Calculated properties

formula & symmetry & case & method & remark & result \\
\hline
tetragonal (P42/nmc) ZrO2 with Al on 3.12% of the cation sites and Cl on 1.56% of the anion sites & - & stress-free, one quasi-random Zr31AlO63Cl cell & r²SCAN+rVV10 & - & mean Al charge state from Bader partitioning, positive for electron loss 2.57 e; mean Zr charge state from Bader partitioning, positive for electron loss 2.69 e; mean O charge state from Bader partitioning, positive for electron loss -1.35 e; mean Cl charge state from Bader partitioning, positive for electron loss -0.76 e \\
interstitial H near the interfaces of HfO$_2$ over SiO$_2$ on Si(110) & - & 0.1 Å into the Si from interface 1, the upper (110) face of Si against SiO2, bonded to 1 O at charge +1, bonded to 1 Si at charge -1 & HSE06 & one site in one model; a metastable level; its rebonding leaves an atom further out short of a bond; this method missed its lab check & E$_t$ − E$_v$ (0/-1), Si 0.92 eV; E$_{CBM}$(Si) − ε(0/-1) 0.21 eV; 0/-1 trap level above the valence band edge of amorphous SiO$_2$ 4.45 eV; trap depth below the conduction band of amorphous SiO$_2$, 0/-1 transition 3.02 eV; 0/-1 trap level above the valence band edge of amorphous HfO$_2$ 3.77 eV; trap depth below the conduction band of amorphous HfO$_2$, 0/-1 transition 1.78 eV \\
quartz (silica) & P3$_2$21 & $\mathrm{N_{O}}$-$\mathrm{S_{O}}$ pair, charge 0, spin 1/2, about C1 symmetry, nucleus: O with 2 Si at 1.60 to 1.61 Å, 5.37 Å from the atom with the most spin & r²SCAN on HSE06 geometries & in a test radical the isotropic part was over 25% off the all-electron value & ¹⁷O A$_{iso}$ -3.16 MHz; uniaxial hyperfine constant b of the oxygen-17 nucleus (A∥ = a + 2b) -1.86 MHz \\
Ti (titanium) & P6$_3$/mmc & Ar interstitial migration, highest TS for 3D diffusion, Ar coordination: 6 Ti, off-lattice host Ti & r2SCAN & rough, from a coarse k-mesh & relaxation volume ΔV$_{rel}$ 23.5 Å^3 \\
cubic yttria & - & $\mathrm{N_{O}}$-$\mathrm{N_{O}}$ pair, charge +3, spin 1/2, about C1 symmetry, nucleus: O with 4 Y at 2.15 to 2.39 Å, 4.01 Å from the atom with the most spin & r²SCAN on HSE06 geometries & - & ¹⁷O C$_Q$ -1.44 MHz; N↑ − N↓ in the atom's Voronoi cell 0.013 electrons \\
a-InGaZnO (In:Ga:Zn = 1:3:2) & - & Ga atom (bonded to 4 O; 3.87 Å from the defect) at an O vacancy with one H 3.8 Å away (charge -1; as H on metal; the missing O was bonded to 3 Ga; the metals nearest to the vacant site are Ga at 1.4 Å, In at 2.1 Å, Zn at 2.4 Å, Ga at 3.3 Å and Ga at 3.4 Å) & r2SCAN & not checked against measurements; a learned potential made the glass; metals trap two of the electrons, and in HSE06 such forms are almost never as stable as charge +1; without the cell's charged background, about 0.2 eV higher per unit of positive charge; with the core hole its sign may differ & Ga 1s XPS binding energy shift (initial-state approximation) referenced to the mean of all Ga sites in the defect-free film -0.11 eV; Ga 1s binding energy shift in the initial-state approximation, relative to the same atom without the defect -0.20 eV \\
hydroxylated rutile SnO$_2$(110) with surface densities of 4.7 terminal and 4.7 bridging OH per nm² & - & C atom (in C2F3O2; bonded to 2 O and C) of the adsorbed product of the step OH* + CF3COOH → O2CCF3* + H2O, θ = 0.78 nm⁻² & HSE06 ΔSCF on r²SCAN+rVV10 geometries & its lab check passed, but had no case like this; the product may have lower forms; less sure, as electrons probably drifted into a level that the hole pulls down & C 1s binding energy (referenced to the vacuum level of the adsorbate-free surface, calibrated to one measured line) 294.62 eV \\
gaseous TaO(OH) & - & name: hydroxooxotantalum & PBE0-D3(BJ)//ωB97X-D3(BJ) & not checked against measurements; lacks much of the ion's spin-orbit lowering & EA_adiab 1.13 eV \\
a 2-atom Mn cluster on 4H-SiC(0001), with one H on each top Si atom & - & lowest form found, including any reaction with the surface & PBEsol & the same calculation in r2SCAN+rVV10 missed its lab check; it reacts with the surface, and a lower structure may well be missing & binding energy per atom relative to isolated adatoms (positive = bound) 0.68 eV; E$_b$ = (E$_{slab}$ + n E$_{atom}$ − E$_{cluster}$/slab)/n 2.24 eV \\
Sn on Ga's site near the interface of amorphous Al2O3 on amorphous InGa3Zn2O8 & - & 2.2 Å into the amorphous InGa3Zn2O8 from interface 1, at a site bonded to 4 O, Fermi level at the VBM of amorphous InGa3Zn2O8, against grey Sn and α-Ga & HISS & one site in one model; a hybrid's energy for a metal is a doubtful reference; not checked against measurements & E$_f$ (q = +1) -2.00 eV \\
cubic calcium fluoride & - & point defect $\mathrm{V_{Ca}}$, overall spin moment 1 μB when the defect charge is +1, 0 μB when it is 0 & HSE06 & one vibration describes it poorly; such values missed their lab check & effective phonon energy at charge +1, +1/0 configuration coordinate 42 meV; electron–phonon coupling strength (Huang–Rhys factor) in charge state 0, from the geometry of charge state +1 100; effective phonon energy at charge 0, +1/0 configuration coordinate 33 meV; emission FWHM at 0 K for electron capture in charge state +1 0.97 eV \\
gaseous P(OH)(OiPr)2 & - & name: hydroxydiisopropoxyphosphine & binary-encounter-Bethe (BEB) theory on Hartree-Fock orbitals with an ωB97M-V threshold & not checked against measurements & electron energy at the peak of the ionisation cross section 82 eV \\
Ni$_2$Al$_3$ & P$\bar{3}$m1 & vacancy-assisted Sc migration, substitutional on the Al site, paired with an Al vacancy, chemical potentials limited by the elemental phases or spontaneous vacancy formation, competing compounds neglected & r2SCAN & this method missed its lab check; an upper bound; diffusion in real samples may be far faster & activation energy of diffusion with equilibrium vacancies, Ni-rich 2.83 eV; activation energy of diffusion with equilibrium vacancies, Al-rich 3.89 eV \\
NH$_3$(ads) → NH$_2$(ads) + H(ads) on Ir(211) at a CH$_2$CHCH$_2$ precoverage of 1.8 nm⁻² & - & cell cross-section 1.09 nm^2 & optB88-vdW//rev-vdW-DF2 & not checked against measurements & Δ$_r$E for separately adsorbed species -0.67 eV \\
single Sb-for-Si substitution 0.5 Å deep in the Si/Ti-terminated C54-TiSi$_2$(131) slab & - & lattice parameters a < b < c & BEEF-vdW on rescaled rev-vdW-DF2 geometries & the same calculation in rev-vdW-DF2 missed its lab check on pure metals & ΔE for host + SbH$_3$(g) → host with Sb in place of one Si + 3/2 H$_2$(g) + Si(s) -1.13 eV; impurity segregation energy, E(this site) − E(same site type 4.6 Å deep) -1.00 eV \\
a-InGaO (In:Ga = 1:1) & - & H atom (neighbours Ga at 1.76 Å (which has 4 O), In at 1.86 Å (5 O); nearest O at 2.38 and 2.53 Å) at interstitial H (charge -1; as H on metal; nearest metals Ga at 1.8 Å, In at 1.9 Å, In at 3.0 Å, In at 3.6 Å and In at 3.7 Å) & HSE06 on r²SCAN geometries & such values missed their lab check, which had only other elements; a learned potential made the glass; usually not the lowest form at this charge; includes a lasting rearrangement of the glass & C_Q (e²qQ/h) of ²H 0.084 MHz; EFG asymmetry parameter η 0.05 \\